First-principles data

| compound | functional | remark | Schottky barrier Φ_n [eV] | Schottky barrier Φ_p [eV] |
|---|---|---|---|---|
| CdAs2 (110) [I4122] with a Mo (110) [Im-3m] overlayer | r2SCAN+rVV10 with HSE06 band edges | this method failed a lab check: a barrier's change between two metals on one substrate | 0.224 | 0.686 |
| CaMg2Sb2 (0001) [P-3m1] with an Au (111) [Fm-3m] overlayer | r2SCAN+rVV10 with HSE06 band edges | this method failed a lab check: a barrier's change between two metals on one substrate | 0.845 | 0.329 |